Calculations on the recoil ejection of SiCl from the surface of Si(111), with one Cl on each top Si atom (kick along the outward normal to the group SiCl as a whole, which has 3 Si-Si bonds to the surface and whose Si lies 2.06 Å below the highest atom, 1.15 nm² cell at 0 K, one trajectory after a recoil of 8.435 eV) with r²SCAN molecular dynamics yield a rise in potential energy 140.08 fs into the simulation of 6.80 eV.
Calculations on one impact of a neutral 8 eV He atom on uncovered W(100) substrate (incident along the normal, on a line that passes 0.70 Å from W at the top and 1.64 Å from W 1.5 Å below the top, slab at 0 K, depths below the host's highest atom, negative above it) with r²SCAN molecular dynamics (remark: one trajectory, not a mean) yield a rise in potential energy 19.8 fs into the simulation of 1.11 eV, a rise in potential energy 23.5 fs into the simulation of 0.90 eV, a rise in potential energy 30.5 fs into the simulation of 0.40 eV, a rise in potential energy 37.4 fs into the simulation of 0.30 eV, a rise in potential energy 40.8 fs into the simulation of 0.26 eV and a rise in potential energy 47.6 fs into the simulation of 0.22 eV.
Calculations on the recoil ejection of F from the surface of fluorinated monoclinic HfO2(-111), with 18.3 F per nm² (kick along the outward normal to the F atom, which has 2 F-Hf bonds to the surface and lies 0.78 Å below the highest atom, 1.31 nm² cell at 0 K, one trajectory after a recoil of 8.674 eV) with r²SCAN molecular dynamics yield a rise in potential energy 5.89 fs into the simulation of 1.32 eV, a rise in potential energy 12.54 fs into the simulation of 3.27 eV, a rise in potential energy 19.02 fs into the simulation of 4.54 eV, a rise in potential energy 28.17 fs into the simulation of 5.60 eV, a rise in potential energy 38.96 fs into the simulation of 6.16 eV and a rise in potential energy 51.13 fs into the simulation of 6.46 eV.
Calculations on the recoil ejection of OH from the surface of α-cristobalite SiO2(101) with 4.9 single silanols per nm² (kick along the outward normal to the group OH as a whole, which has 1 O-Si bond to the surface and whose O lies 0.18 Å below the highest atom, 1.63 nm² cell at 0 K, one trajectory after a recoil of 7.357 eV) with r²SCAN molecular dynamics yield a rise in potential energy 6.15 fs into the simulation of 1.74 eV, a rise in potential energy 13.55 fs into the simulation of 3.72 eV, a rise in potential energy 22.46 fs into the simulation of 5.09 eV, a rise in potential energy 35.96 fs into the simulation of 5.78 eV, a rise in potential energy 50.96 fs into the simulation of 6.25 eV and a rise in potential energy 70.46 fs into the simulation of 6.54 eV.
With r²SCAN molecular dynamics, we obtain for one impact of a neutral 14.3 eV Xe atom on uncovered Pt(111) substrate (incident at 45° from the normal, on a line that passes 0.94 Å from Pt at the top and 1.90 Å from Pt at the top, slab at 0 K, depths below the host's highest atom, negative above it) (remark: one trajectory, not a mean) a rise in potential energy 1.3 fs into the simulation of -0.07 eV, a rise in potential energy 16.5 fs into the simulation of -0.11 eV, a rise in potential energy 30.6 fs into the simulation of -0.13 eV, a rise in potential energy 44.7 fs into the simulation of -0.02 eV, a rise in potential energy 59 fs into the simulation of 0.76 eV and a rise in potential energy 74 fs into the simulation of 2.53 eV.
With r²SCAN molecular dynamics, we obtain for one impact of a neutral 42 eV Ar atom on (0001) surface of graphite (incident along the normal, on a line that passes 0.70 Å from C at the top and 0.72 Å from C at the top, slab at 0 K, depths below the host's highest atom, negative above it) (remark: one trajectory, not a mean) a rise in potential energy 0.9 fs into the simulation of -0.02 eV, a rise in potential energy 5.5 fs into the simulation of 0.31 eV, a rise in potential energy 10.1 fs into the simulation of 3.02 eV, a rise in potential energy 15.1 fs into the simulation of 12.83 eV, a rise in potential energy 18.7 fs into the simulation of 19.84 eV and a rise in potential energy 23.3 fs into the simulation of 21.44 eV.
With r²SCAN molecular dynamics, we obtain for the recoil ejection of H from the surface of (110) surface of molybdenum, initially bare, with 4.8 hydrogen atoms added per square nanometer (kick along the outward normal to the H atom, which has 3 H-Mo bonds to the surface and is outermost, 0.84 nm² cell at 0 K, one trajectory after a recoil of 3.246 eV) a rise in potential energy 2.22 fs into the simulation of 0.51 eV, a rise in potential energy 4.79 fs into the simulation of 1.51 eV, a rise in potential energy 7.56 fs into the simulation of 2.31 eV, a rise in potential energy 12.47 fs into the simulation of 2.84 eV and a rise in potential energy 19.79 fs into the simulation of 3.04 eV.